## β-Si3N4(0001) substrate with reactive-site densities of 6.0 NH2/nm² and 6.0 NH/nm², reaction N-H* + SiMe3(NC4H8) → N-SiMe3* + pyrrolidine (first ligand exchange), A = 1.50 nm² per surface cell
r2SCAN+rVV10 results
remark: not checked against measurements
E_ads before reaction (negative = bound): -0.65 eV
E(separated products) − E(separated reactants): -0.30 eV
E_rxn with the gaseous product still adsorbed, relative to the separated reactants: -0.71 eV
desorption energy of the volatile product: 0.41 eV